Relaxed structures from a DFT study of N on Si's site at the perfect screw dislocation in SiC (F-43m)

They can include metastable forms and reference structures, such as a clean host or a free molecule. Learned potentials proposed many of the starting structures, and made any amorphous part.

The defect in the dipole's cell (C288NSi287, charge -1), relaxed in r2SCAN:
576
Lattice="16.3671 -15.1168 1.5399 15.8743 15.1168 -1.5401 0 0 12.3218" pbc="T T T"
Si 23.156 7.872 -0.756
C 10.639 7.191 -0.571
C 21.362 7.279 -0.604
C 19.587 4.76 -0.455
Si 10.643 5.307 -0.52
Si 12.421 7.832 -0.465
Si 19.55 10.426 -0.466
C 14.237 4.709 -0.385
Si 16.015 5.357 -0.384
C 16.001 7.245 -0.415
Si 17.782 7.891 -0.449
C 12.415 9.717 -0.434
C 17.769 9.781 -0.403
Si 14.189 10.367 -0.365
Si 14.269 2.823 -0.275
C 14.167 12.253 -0.25
Si 15.929 12.911 -0.221
C 10.929 -0.39 0.049
Si 31.319 0.306 0.022
C 15.869 14.797 -0.025
Si 25.932 0.281 0.102
Si 4.417 0.367 0.068
C 21.617 -0.38 0.168
C 19.773 -2.835 0.324
Si 10.881 -2.278 0.295
C 4.37 2.247 0.298
Si 27.669 2.791 0.333
Si 21.555 -2.246 0.424
C 25.888 2.15 0.442
C 9.13 -2.987 0.522
Si 6.145 2.865 0.504
Si 9.096 -4.815 0.598
C 6.141 4.75 0.583
C 23.398 -5.353 0.67
N 23.045 -0.112 0.682
Si 24.061 5.331 0.669
C 24.065 7.231 0.73
C 7.285 -5.357 0.836
Si 7.937 5.335 0.816
C 7.942 7.221 0.773
Si 25.185 -4.742 0.904
Si 22.31 2.85 0.863
C 22.261 4.757 0.893
Si 9.736 7.825 0.927
C 25.173 -2.827 0.981
Si 20.466 7.906 0.972
C 20.459 9.8 1.027
Si 5.42 -2.136 1.142
C 8.273 -0.46 1.122
C 9.807 2.144 1.075
C 11.553 4.683 1.065
Si 13.333 5.327 1.13
Si 18.692 5.38 1.092
C 13.321 7.213 1.093
C 18.68 7.271 1.073
Si 15.1 7.861 1.126
Si 11.516 10.342 1.095
C 3.647 -2.797 1.198
Si 26.955 -2.245 1.23
C 20.507 2.22 1.18
Si 11.579 2.796 1.177
C 16.911 4.737 1.164
C 15.087 9.748 1.166
Si 16.863 10.398 1.165
C 15.169 2.195 1.302
Si 16.939 2.849 1.27
C 16.833 12.285 1.283
C 26.898 -0.368 1.546
C 18.774 -0.309 1.545
Si 1.743 0.338 1.55
Si 9.951 0.266 1.463
Si 15.238 0.309 1.509
Si 20.504 0.347 1.493
C 5.315 -0.256 1.576
C 13.482 -0.349 1.556
Si 28.665 0.286 1.581
C 15.398 -12.924 1.75
Si 13.525 -2.234 1.747
Si 17.165 -12.27 1.772
C 17.087 -2.839 1.772
Si 18.855 -2.191 1.793
C 28.599 2.17 1.816
Si 3.469 2.872 1.841
C 17.148 -10.383 1.878
Si 13.569 -9.793 1.916
Si 18.924 -9.74 1.94
Si 15.343 -7.259 1.919
C 15.336 -5.371 1.883
Si 17.111 -4.725 1.884
C 11.759 -2.886 1.851
C 11.791 -10.433 1.98
C 13.566 -7.903 1.954
C 18.921 -7.854 1.968
C 20.702 -5.336 2.021
Si 11.765 -4.771 1.956
Si 8.182 -2.248 2.009
Si 9.983 -7.287 2.115
Si 20.704 -7.22 2.066
C 9.986 -5.404 2.118
C 22.505 -2.843 2.075
Si 6.996 0.442 2.106
C 7.052 2.306 2.098
Si 24.975 2.802 2.084
Si 22.498 -4.726 2.161
C 24.974 4.694 2.154
Si 23.156 7.875 2.319
Si 6.377 -4.695 2.438
C 23.177 2.266 2.422
C 8.858 4.693 2.43
C 26.104 -5.414 2.466
C 6.385 -2.792 2.537
Si 23.065 0.433 2.503
Si 8.86 2.802 2.495
Si 21.372 5.38 2.459
C 10.637 7.199 2.512
C 21.363 7.274 2.475
Si 24.306 -2.277 2.569
C 19.586 4.753 2.62
Si 10.646 5.312 2.561
Si 12.42 7.835 2.617
Si 17.779 7.888 2.631
C 12.412 9.72 2.649
Si 19.547 10.42 2.613
C 27.877 -2.892 2.749
Si 19.607 2.866 2.719
C 14.233 4.703 2.696
Si 16.012 5.353 2.696
C 15.998 7.242 2.666
C 17.766 9.777 2.678
Si 14.186 10.369 2.718
Si 2.724 -2.175 2.806
C 12.485 2.161 2.781
C 17.834 2.221 2.829
Si 14.261 2.815 2.807
C 14.164 12.255 2.835
Si 29.637 -2.235 2.852
Si 15.927 12.913 2.864
Si 12.542 0.28 3.046
Si 17.878 0.336 3.043
C 10.737 -0.375 3.134
C 2.626 -0.292 3.057
C 16.131 -0.324 3.077
C 21.436 -0.27 3.058
C 29.601 -0.35 3.058
Si 31.345 0.309 3.092
Si 4.361 0.359 3.141
C 15.869 14.798 3.065
Si 26.073 0.268 3.172
C 18.07 -12.892 3.29
Si 14.494 -12.298 3.326
C 14.421 -2.866 3.304
Si 16.184 -2.209 3.274
C 14.475 -10.41 3.432
Si 16.25 -9.763 3.427
Si 14.438 -4.752 3.414
C 19.771 -2.81 3.397
Si 10.837 -2.251 3.376
C 24.384 -0.474 3.422
C 4.369 2.248 3.379
Si 27.689 2.798 3.419
C 19.824 -10.362 3.488
C 16.243 -7.875 3.46
Si 12.666 -7.285 3.51
Si 18.022 -7.231 3.491
C 12.665 -5.399 3.482
C 18.014 -5.343 3.451
Si 19.795 -4.702 3.515
Si 21.547 -2.16 3.466
C 25.917 2.147 3.519
Si 10.886 -9.808 3.563
Si 21.605 -9.733 3.629
C 10.887 -7.923 3.612
C 21.605 -7.855 3.639
C 9.047 -2.817 3.598
Si 6.134 2.92 3.595
Si 9.065 -4.743 3.675
C 6.137 4.778 3.672
Si 23.4 -7.26 3.801
C 23.406 -5.383 3.756
Si 24.059 5.339 3.756
C 24.062 7.231 3.806
C 7.279 -5.344 3.916
Si 7.941 5.339 3.9
C 7.944 7.222 3.857
Si 25.216 -4.827 3.987
Si 22.265 2.865 4.026
C 22.265 4.751 3.968
Si 9.738 7.822 4.025
Si 20.462 7.902 4.049
C 25.246 -2.998 4.058
C 11.547 4.674 4.149
C 20.452 9.792 4.107
Si 5.42 -2.158 4.221
C 9.788 2.116 4.179
C 16.911 4.734 4.244
Si 13.331 5.322 4.213
Si 18.69 5.377 4.171
C 13.318 7.211 4.175
C 18.678 7.266 4.151
Si 15.099 7.86 4.208
C 15.086 9.748 4.248
Si 11.514 10.337 4.187
Si 16.862 10.399 4.246
C 3.645 -2.808 4.278
Si 26.995 -2.283 4.305
C 20.49 2.242 4.269
Si 11.57 2.781 4.267
C 15.169 2.192 4.381
Si 16.938 2.847 4.351
C 16.833 12.287 4.366
Si 20.525 0.36 4.536
C 13.477 -0.354 4.607
C 27.035 -0.398 4.578
C 5.255 -0.291 4.635
C 18.767 -0.29 4.612
Si 1.746 0.34 4.644
Si 15.228 0.305 4.574
Si 28.731 0.277 4.649
Si 6.978 0.415 4.625
Si 9.908 0.241 4.722
C 15.408 -12.921 4.828
Si 13.517 -2.239 4.817
Si 17.172 -12.268 4.851
C 11.752 -2.893 4.909
C 17.084 -2.834 4.852
Si 18.851 -2.174 4.869
C 28.615 2.163 4.893
Si 3.47 2.873 4.925
C 17.152 -10.382 4.958
Si 13.572 -9.79 4.998
Si 18.927 -9.739 5.021
C 13.566 -7.902 5.036
C 18.921 -7.855 5.047
Si 15.343 -7.257 5.001
C 15.335 -5.37 4.965
Si 11.762 -4.777 5.025
Si 17.111 -4.721 4.965
C 11.794 -10.43 5.064
Si 20.704 -7.222 5.144
C 20.697 -5.338 5.096
C 22.484 -2.838 5.11
C 24.356 -0.469 5.13
Si 9.98 -7.289 5.178
C 9.982 -5.406 5.167
Si 22.487 -4.723 5.222
C 7.042 2.238 5.157
Si 24.953 2.8 5.168
C 24.967 4.698 5.233
Si 8.176 -2.3 5.266
Si 23.154 7.872 5.402
Si 6.367 -4.71 5.526
Si 24.289 -2.305 5.468
C 23.149 2.261 5.534
C 8.85 4.687 5.51
Si 21.364 5.394 5.542
C 21.361 7.277 5.549
C 26.106 -5.424 5.573
C 6.367 -2.82 5.638
C 8.268 -0.469 5.607
Si 8.841 2.795 5.575
Si 10.643 5.306 5.645
C 10.638 7.191 5.598
C 19.584 4.76 5.703
C 16.001 7.243 5.746
Si 12.419 7.833 5.701
Si 17.781 7.89 5.711
C 12.411 9.718 5.736
Si 19.549 10.428 5.692
C 27.872 -2.9 5.848
Si 19.601 2.874 5.81
C 14.239 4.707 5.778
Si 16.016 5.355 5.778
C 17.768 9.78 5.758
Si 14.184 10.368 5.802
Si 2.726 -2.169 5.887
Si 29.63 -2.238 5.943
C 12.506 2.164 5.865
C 17.832 2.224 5.914
Si 14.272 2.821 5.889
C 14.157 12.253 5.922
Si 15.921 12.911 5.947
C 2.651 -0.285 6.147
C 21.343 -0.314 6.097
Si 26.008 0.242 6.061
Si 12.629 0.28 6.129
Si 17.873 0.338 6.119
Si 23.05 0.447 6.081
C 10.931 -0.39 6.214
C 29.595 -0.354 6.159
C 16.117 -0.321 6.16
Si 31.335 0.307 6.186
Si 4.415 0.368 6.232
C 15.857 14.796 6.151
C 18.071 -12.891 6.373
Si 14.503 -12.296 6.406
C 14.412 -2.861 6.384
Si 16.179 -2.207 6.354
C 14.478 -10.41 6.511
Si 16.251 -9.762 6.507
C 16.243 -7.876 6.54
C 18.012 -5.346 6.529
Si 14.434 -4.748 6.495
C 19.762 -2.82 6.47
Si 10.882 -2.279 6.458
Si 21.532 -2.166 6.521
C 4.37 2.248 6.46
Si 27.675 2.78 6.487
C 19.825 -10.359 6.57
Si 10.881 -9.803 6.645
Si 12.662 -7.28 6.592
Si 18.021 -7.232 6.57
C 12.658 -5.392 6.563
Si 19.791 -4.704 6.592
C 25.894 2.121 6.57
Si 21.605 -9.724 6.719
C 10.879 -7.909 6.693
C 21.606 -7.845 6.723
C 9.131 -2.987 6.684
Si 6.145 2.866 6.666
C 6.141 4.751 6.745
C 23.398 -5.358 6.827
Si 9.096 -4.816 6.759
Si 24.063 5.351 6.844
Si 23.4 -7.245 6.879
C 7.94 7.225 6.934
C 24.065 7.242 6.89
C 7.285 -5.359 6.995
C 22.259 4.798 7.049
Si 7.937 5.338 6.977
Si 25.187 -4.752 7.056
C 25.173 -2.859 7.106
Si 22.266 2.935 7.117
Si 9.731 7.837 7.094
Si 20.464 7.914 7.129
C 9.808 2.144 7.238
C 11.554 4.684 7.229
C 18.681 7.273 7.232
C 20.459 9.805 7.184
Si 5.42 -2.135 7.303
C 8.274 -0.459 7.284
Si 11.581 2.796 7.34
C 16.914 4.737 7.327
Si 13.334 5.327 7.293
Si 18.693 5.383 7.257
C 13.322 7.214 7.256
Si 15.101 7.861 7.289
C 15.087 9.747 7.329
Si 11.503 10.354 7.262
Si 16.862 10.397 7.327
C 3.646 -2.796 7.359
Si 26.946 -2.245 7.377
C 20.5 2.252 7.35
Si 16.947 2.848 7.441
C 16.831 12.284 7.446
C 15.177 2.195 7.469
C 26.872 -0.374 7.631
Si 9.953 0.267 7.626
Si 20.491 0.36 7.61
C 5.315 -0.256 7.739
C 13.492 -0.348 7.727
C 18.757 -0.295 7.701
Si 1.734 0.338 7.719
Si 15.251 0.31 7.685
Si 28.638 0.279 7.715
C 15.406 -12.922 7.911
Si 17.169 -12.267 7.934
C 17.086 -2.835 7.93
Si 13.528 -2.234 7.912
Si 18.853 -2.178 7.947
C 17.151 -10.381 8.039
C 15.336 -5.37 8.043
Si 17.111 -4.721 8.043
C 11.762 -2.885 8.014
C 28.594 2.164 7.971
Si 3.468 2.873 8.003
C 11.789 -10.439 8.138
Si 13.569 -9.795 8.076
Si 18.926 -9.737 8.101
C 13.565 -7.904 8.114
C 18.922 -7.851 8.128
Si 15.343 -7.258 8.08
Si 11.767 -4.77 8.118
Si 20.705 -7.213 8.225
C 20.701 -5.328 8.176
C 22.49 -2.809 8.188
Si 8.183 -2.247 8.17
Si 9.984 -7.282 8.279
C 9.988 -5.401 8.28
Si 22.489 -4.698 8.299
Si 6.997 0.443 8.268
C 7.052 2.307 8.259
Si 24.974 2.811 8.253
C 24.982 4.708 8.31
Si 23.096 0.485 8.521
Si 23.158 7.887 8.485
C 26.091 -5.395 8.635
Si 6.378 -4.692 8.598
Si 24.284 -2.234 8.64
C 23.18 2.341 8.604
C 8.858 4.696 8.591
Si 21.367 5.418 8.631
C 21.361 7.3 8.631
C 6.386 -2.79 8.697
Si 8.86 2.804 8.656
Si 10.645 5.318 8.723
C 10.635 7.208 8.675
C 19.589 4.768 8.784
C 16.001 7.242 8.826
Si 12.418 7.84 8.778
Si 17.781 7.888 8.793
C 12.407 9.726 8.81
C 17.768 9.777 8.838
Si 19.549 10.421 8.774
C 27.843 -2.879 8.923
C 12.488 2.162 8.943
Si 19.624 2.88 8.901
C 14.235 4.704 8.858
Si 16.014 5.354 8.859
Si 14.183 10.371 8.878
Si 2.722 -2.175 8.967
Si 29.608 -2.233 9.021
C 17.853 2.229 9.002
Si 14.265 2.816 8.97
C 14.153 12.258 8.995
Si 15.919 12.912 9.024
C 24.375 -0.518 9.187
C 2.622 -0.293 9.221
C 29.532 -0.35 9.236
C 21.458 -0.243 9.157
Si 12.547 0.282 9.211
Si 17.939 0.347 9.233
C 15.85 14.797 9.226
C 10.741 -0.372 9.297
C 16.172 -0.316 9.262
Si 25.975 0.257 9.309
Si 31.303 0.306 9.264
Si 4.359 0.359 9.303
Si 16.202 -2.203 9.442
C 18.067 -12.893 9.453
Si 14.488 -12.301 9.484
C 14.433 -2.86 9.468
C 19.779 -2.799 9.546
Si 10.841 -2.248 9.538
C 4.367 2.249 9.54
C 14.474 -10.411 9.591
C 19.824 -10.361 9.649
Si 16.249 -9.763 9.587
C 16.244 -7.874 9.621
C 12.671 -5.395 9.643
C 18.017 -5.339 9.61
Si 14.444 -4.747 9.576
Si 21.554 -2.124 9.59
Si 27.67 2.79 9.575
Si 10.89 -9.803 9.726
Si 12.67 -7.282 9.672
Si 18.023 -7.228 9.651
Si 19.798 -4.691 9.67
C 25.908 2.144 9.673
Si 21.605 -9.73 9.789
C 10.892 -7.918 9.773
C 21.605 -7.851 9.798
Si 9.068 -4.738 9.837
C 9.05 -2.813 9.759
Si 6.133 2.921 9.756
C 6.137 4.78 9.832
C 23.397 -5.366 9.906
Si 24.066 5.353 9.926
Si 23.397 -7.248 9.956
C 7.941 7.23 10.015
C 24.069 7.247 9.967
C 7.282 -5.335 10.077
C 22.262 4.81 10.115
Si 7.94 5.345 10.059
Si 25.192 -4.784 10.152
C 25.195 -2.933 10.219
Si 22.311 2.922 10.212
Si 9.732 7.836 10.183
Si 20.463 7.908 10.216
C 9.788 2.118 10.338
C 11.547 4.675 10.307
Si 18.693 5.381 10.338
C 13.32 7.212 10.332
C 18.68 7.27 10.315
C 20.453 9.795 10.27
Si 11.509 10.348 10.346
C 3.647 -2.808 10.438
Si 5.422 -2.157 10.381
C 20.532 2.278 10.437
Si 11.57 2.782 10.426
C 16.913 4.738 10.406
Si 13.331 5.324 10.372
Si 15.1 7.861 10.367
C 15.088 9.748 10.406
Si 16.865 10.399 10.405
Si 26.94 -2.26 10.485
C 15.174 2.196 10.543
Si 16.945 2.85 10.516
C 16.835 12.287 10.521
Si 15.244 0.31 10.742
Si 20.745 0.419 10.736
C 26.871 -0.383 10.814
C 5.256 -0.29 10.795
C 13.488 -0.35 10.77
C 18.912 -0.273 10.833
Si 1.735 0.338 10.804
Si 28.632 0.275 10.838
Si 6.978 0.417 10.784
Si 9.906 0.243 10.882
C 15.393 -12.925 10.991
Si 17.162 -12.272 11.013
C 17.111 -2.822 11.017
Si 13.525 -2.235 10.979
Si 18.894 -2.165 11.038
C 17.147 -10.385 11.119
C 15.343 -5.364 11.127
Si 17.121 -4.714 11.126
C 11.759 -2.889 11.07
C 28.589 2.162 11.06
Si 3.467 2.872 11.085
C 11.797 -10.431 11.222
Si 13.57 -9.791 11.158
Si 18.924 -9.741 11.181
C 13.57 -7.9 11.197
C 18.92 -7.855 11.208
Si 15.346 -7.254 11.161
Si 11.767 -4.772 11.186
Si 9.986 -7.28 11.341
Si 20.703 -7.222 11.303
C 9.987 -5.399 11.328
C 20.695 -5.339 11.256
C 22.454 -2.837 11.265
C 7.042 2.239 11.316
Si 24.917 2.792 11.33
Si 22.482 -4.721 11.375
Si 8.176 -2.298 11.427
C 24.996 4.714 11.39
Si 24.207 -2.244 11.613
C 23.188 2.358 11.644
C 26.095 -5.399 11.732
Si 6.368 -4.707 11.689
Si 8.84 2.796 11.734
C 8.849 4.688 11.669
Si 21.375 5.391 11.707
C 6.367 -2.818 11.799
C 8.266 -0.468 11.768
C 27.859 -2.889 12.009
Si 2.728 -2.17 12.046
C 12.503 2.165 12.022
Si 19.616 2.871 11.967
Si 29.621 -2.236 12.103
C 17.84 2.227 12.074
C 24.143 -0.503 12.329
C 29.563 -0.352 12.322
C 2.653 -0.286 12.302
C 16.143 -0.316 12.32
Si 12.626 0.281 12.285
Si 17.914 0.343 12.281
C 18.065 -12.893 12.533
C 14.422 -2.856 12.545
Si 16.192 -2.202 12.514
Si 14.485 -12.303 12.568
C 14.473 -10.414 12.673
C 19.824 -10.361 12.731
Si 16.247 -9.766 12.668
C 16.243 -7.879 12.702
Si 18.02 -7.235 12.732
C 12.664 -5.386 12.724
C 18.013 -5.35 12.693
Si 14.44 -4.744 12.655
Si 10.887 -9.793 12.803
Si 12.668 -7.275 12.753
Si 19.793 -4.717 12.756
Si 21.604 -9.724 12.88
C 10.89 -7.898 12.853
C 21.606 -7.844 12.884
Si 23.401 -7.243 13.04
